DFT results

Sr$_4$Zn [Pm-3m] by DFT-PBEsol => volume 47.0 Å^3/atom